compound & case & functional & remark & a_iso(¹¹⁵In) [MHz] & ¹¹⁵In HFCC (smallest-magnitude principal component) [MHz] & principal ¹¹⁵In hyperfine coupling constant of intermediate magnitude [MHz] & ¹¹⁵In A-tensor principal value (largest by absolute value) [MHz] \\
\hline
reduced-density amorphous InGaZnO4 (ρ = 4.75 g cm⁻³) & In atom (neighbours O at 2.05, 2.07, 2.10, 2.17 and 2.35 Å; nearest metal Zn at 2.91 Å; 4.66 Å from the defect) at interstitial H (charge 0; as H on metal; nearest metals Zn at 1.7 Å, Ga at 2.0 Å, Zn at 3.3 Å, Zn at 3.7 Å and In at 3.7 Å) & r²SCAN & a learned potential made the glass; the structure isn't a minimum in HSE06; this method's Ga and In couplings were 30 to 70% too small in two measured radicals; the isotropic part lacks core polarization; this form is never the stable one in HSE06 & -54.0 & -51.3 & -54.1 & -56.6 \\